Simulation summary

We ran PBEsol on HSE06 geometries on a vacancy of Si next to interstitial Li in diamond cubic Si (space group Fd-3m) (charge +1, spin 1, about Cs symmetry, nucleus: Si with 3 Si at 2.32 to 2.36 Å and 1 Li at 2.54 Å, 4.26 Å from the atom with the most spin) (remark: the isotropic part lacks core polarization) and found that its ²⁹Si Fermi contact term is -40.6 MHz and its axial spin-dipolar term b of the ²⁹Si A-tensor (A∥ = a_iso + 2b) is -15.0 MHz.

When the hydrogen–aluminum complex (H_i–Al_Si) in 4H-SiC (space group P63mc) (4H polytype, charge -1, spin 1/2, on the quasi-cubic site of Si, about Cs symmetry, nucleus: Si with 4 C at 1.85 to 1.90 Å, 3.89 Å from the atom with the most spin, mean of 2 alike) is calculated with r²SCAN on HSE06 geometries (remark: this charge is never the stable one; the isotropic part lacks core polarization), the ²⁹Si Fermi contact term is -44.2 MHz and the axial spin-dipolar term b of the ²⁹Si A-tensor (A∥ = a_iso + 2b) is -4.64 MHz.

We ran PBEsol on HSE06 geometries on the oxygen–carbon complex (O_N–C_Si) in β-Si3N4 (charge -2, spin 1/2, on the N site with 3 Si at a mean 1.74 Å, about C1 symmetry, nucleus: Si with 4 N at 1.72 to 1.74 Å, 2.51 Å from the atom with the most spin) (remark: the isotropic part lacks core polarization) and found that its ²⁹Si Fermi contact term is -9.76 MHz and its axial spin-dipolar term b of the ²⁹Si A-tensor (A∥ = a_iso + 2b) is -0.89 MHz.